DFT results

N on O's site near the interface of amorphous HfO2 on amorphous In2O3, 5.5 Å into the amorphous In2O3 from interface 1
functional: hybrid DFT (HSE06)
remark: one site in one model; a metastable level; the glass itself may hold the carrier; includes a wider rearrangement of the stack; a lower state of another sort isn't counted; an unsure charge correction; this method missed its lab check
thermodynamic transition level ε(+6/+5) relative to the valence band maximum of amorphous In2O3: 1.07 eV